{"compound": "MgTaRuCu intermetallic", "space_group": "P4_222", "method": "PET-OMAD-S (machine-learned potential)", "modulus of rigidity (Hill average) [GPa]": 49.22, "VRH-averaged elastic modulus E [GPa]": 132.9, "highest Γ-point phonon frequency of the simulation cell [cm-1]": 315.8, "energy difference ΔE with respect to the F-43m ordered configuration [meV per atom]": -33.66, "isotropic Poisson ratio (VRH)": 0.350, "longitudinal sound speed in the polycrystalline material [km s⁻¹]": 4.565}
{"compound": "Cu3AgO4", "space_group": "P2", "method": "MACE-MPA-0 (machine-learned potential)", "modulus of rigidity (Hill average) [GPa]": 18.73, "VRH-averaged elastic modulus E [GPa]": 53.34, "highest Γ-point phonon frequency of the simulation cell [cm-1]": 497.7, "energy difference ΔE with respect to the Fmmm ordered configuration [meV per atom]": 18.29, "isotropic Poisson ratio (VRH)": 0.424, "longitudinal sound speed in the polycrystalline material [km s⁻¹]": 4.756}